- Cu₂CdO₄ (I4₁/a): SevenNet-0 (machine-learned potential) bulk modulus 131 GPa
- VSnS₄ (P3m1), -2.25% biaxial strain parallel to (0001), zero out-of-plane strain: DFT (r2SCAN) largest spin moment on one atom 1.247 μB
- Co₂TaGe₂ (Pbcm): DFT (PBE) net magnetic moment 0.00 μB/atom
- MgGeN₂ (magnesium germanium nitride) (R3m): revPBE+D3(BJ) elastic constant C44 43.51 GPa